Computed values

Q: What does DFT (PBEsol) give for L1₂-ordered Pt₃Ag (uniaxially strained by -0.5% along [110]) (remark: doubtful)?
A: The density of states within about 0.2 eV of the Fermi energy is 0.914 states/eV per atom.

Q: What does r2SCAN+D3(BJ) give for Sr₃In₂O₄Te₂ (space group R-3m, #166) (at 1.5 GPa) (remark: doubtful: it relaxed to a cell whose proportions differ from the given one's by over 8%)?
A: The density of states within about 0.4 eV of the Fermi energy is 0.222 states/eV per atom.